Calculated properties

SnNbHf2 (P4/mmm, No. 123) | r2SCAN | interband ε2 at 3 eV 18 | interband ε2 at 5 eV 9.3
Zn4YSr3 (P4/mmm, No. 123) | r2SCAN | interband ε2 at 3 eV 6.2 | interband ε2 at 5 eV 4.9
Sn5RhCa (P4/mmm, No. 123) | r2SCAN | interband ε2 at 3 eV 14 | interband ε2 at 5 eV 5.3
NpFe4Al8 (I4/mmm) | r2SCAN | interband ε2 at 0.5 eV 51 | interband ε2 at 0.75 eV 45 | interband ε2 at 1 eV 35 | interband ε2 at 1.25 eV 33 | interband ε2 at 1.5 eV 31 | interband ε2 at 2 eV 24
Pb2Sc4N (I4/mmm, No. 139) | r2SCAN | interband ε2 at 0.5 eV 21 | interband ε2 at 0.75 eV 22 | interband ε2 at 1 eV 16 | interband ε2 at 1.25 eV 17 | interband ε2 at 1.5 eV 18 | interband ε2 at 2 eV 20
Y2La3Se6 (R-3m, No. 166) | r2SCAN+rVV10 | interband ε2 at 0.5 eV 7.9 | interband ε2 at 0.75 eV 35 | interband ε2 at 1 eV 15 | interband ε2 at 1.25 eV 1.4 | interband ε2 at 1.5 eV 1.1 | interband ε2 at 2 eV 2.1
Rh4Si3Sb (Pm, No. 6) | r2SCAN | interband ε2 at 0.5 eV 9.2 | interband ε2 at 0.75 eV 8.0 | interband ε2 at 1 eV 7.8 | interband ε2 at 1.25 eV 8.2 | interband ε2 at 1.5 eV 10 | interband ε2 at 2 eV 19
Ga2In3NiY3 (P-62m, No. 189) | r2SCAN | interband ε2 at 0.5 eV 33 | interband ε2 at 0.75 eV 29 | interband ε2 at 1 eV 24 | interband ε2 at 1.25 eV 25 | interband ε2 at 1.5 eV 30 | interband ε2 at 2 eV 23
CeFe2P2 (I4/mmm) | r2SCAN | interband ε2 at 3 eV 9.7 | interband ε2 at 5 eV 11
Hf6Ge2B (P-62m) | r2SCAN | interband ε2 at 0.5 eV 39 | interband ε2 at 0.75 eV 26 | interband ε2 at 1 eV 20 | interband ε2 at 1.25 eV 17 | interband ε2 at 1.5 eV 23 | interband ε2 at 2 eV 29
CuMnSrAs2 (I-4m2, No. 119) | r2SCAN | interband ε2 at 3 eV 9.5 | interband ε2 at 5 eV 8.1
Sr2RhGe (R3m) | r2SCAN+rVV10 | interband ε2 at 3 eV 4.3 | interband ε2 at 5 eV 2.9